Calculations on Ir4CoAl5 (P4/mmm) with DFT-PBEsol yield a lattice parameter a of 2.964 Å, a lattice parameter c of 14.74 Å, a theoretical density of 12.34 g/cm3, a ⟨dNN⟩ of 2.546 Å and a min. internuclear distance of 2.481 Å. With DFT-r2SCAN, we obtain for zirconium on the hafnium site in HfTiGe (P31m) (1-in-9 replacement) a lattice parameter a of 7.055 Å, a lattice parameter c of 3.696 Å, an average bond length at the dopant site (11 nearest neighbors) of 2.981 Å and a ΔV/V (per-atom volumes) of 0.290 %.